Q: What does rVV10 give for Vac_{In} (q = 0) in ordered In0.25Ga0.75Te0.5Se0.5 (R3m) (periodic cell with 32 atoms) (remark: doubtful: the moment doesn't fit the electron count, so bands are partly filled on this k-mesh)?
A: The computed energy separation between the highest filled and lowest empty states is 0.000 eV.

Q: What does BEEF-vdW give for CoRh (P4/mmm)?
A: The C12 is 75.86 GPa, the C13 is 152.0 GPa, the C33 is 258.1 GPa, the C44 is 131.6 GPa, the maximum spin magnetic moment on a single atom is 1.901 Bohr magnetons and the Poisson's ratio (Hill) is 0.292.

Task: estimate the r2SCAN meta-GGA result for the inverse trirutile Cr2O6W(100) surface (6.8 Å thick film) (remark: not the ground state).
Answer: magnetization M 0.7 μB/atom

Task: estimate the HSE06 hybrid DFT result for the (101) surface of Al4Si (I4/m) (13.5 Å film) (remark: doubtful).
Answer: DOS within ~0.2 eV of EF 0.302 states/eV per atom

Q: What does DFT (PBEsol) give for Sc substituting for Pb in K2PbO3 (Cmc21) (1 in 6)?
A: The substitutional energy is -4.5 eV.

Task: estimate the HSE12s result for the Ni5Sc4Zr(101) surface (P4/mmm) (6.1 Å thick film) (remark: doubtful: it includes the strain energy of another functional's geometry).
Answer: E_surf 1.8 J/m2

Task: estimate the vdW-DF result for the AuLaPd2(001) surface (Pmma) (20.5 Å thick film) (remark: doubtful: it includes the strain energy of another functional's geometry).
Answer: E_surf 1.1 J/m2

Task: estimate the r2SCAN meta-GGA result for Au_{Co} (site 1 of 2) in Al4Co2CuRu (P4/mmm) (1 out of 8).
Answer: DOS within ~0.4 eV of EF 0.333 states/eV per atom

Task: estimate the r²SCAN+rVV10 result for Ag substituting for Cd in CdCrF6 (R-3) (1 in 4).
Answer: total spin magnetic moment of the cell 7 Bohr magnetons and maximum spin magnetic moment on a single atom 1.720 Bohr magnetons

Q: What does PET-OMat-S (machine-learned potential) give for Vac_{Sc} (q = 0) (11-fold site) in Pd3Sc2Sn2 (R3m) (28-atom host supercell, chemical potentials taken from the elemental phases)?
A: The E_form is 2.7 eV.

Q: What does DFT (PBEsol) give for Sc_{i} (q = 0) in AlCr2O6Sc (R3) (40-atom host supercell, chemical potentials taken from the elemental phases)?
A: The E_form is 1.4 eV.

Task: estimate the DFT (PBEsol) result for La2S2ScTe2 (I4/mmm).
Answer: DOS within ~0.2 eV of EF 0.603 states/eV per atom

Q: What does MACE-MPA-0 (machine-learned potential) give for Vac_{C} (q = 0) (site 2 of 4) in C6NbTi5 (P2/m) (24-atom host supercell, chemical potentials taken from the elemental phases)?
A: The E_form is 0.7 eV.

Task: estimate the DFT (PBEsol) result for the ordered Cd0.2Zn0.8O(100) surface (I-4) (7.3 Å thick film).
Answer: E_surf 1.4 J/m2

Task: estimate the r2SCAN meta-GGA result for Au4Ca3Ge2 (C2/m).
Answer: DOS within ~0.4 eV of EF 0.409 states/eV per atom

Task: estimate the r²SCAN+rVV10 result for Vac_{Se} (q = 0) (site 5 of 6) in Mo3Se6TaTe2 (P1) (periodic cell with 24 atoms).
Answer: DOS within ~0.4 eV of EF 0.149 states/eV per atom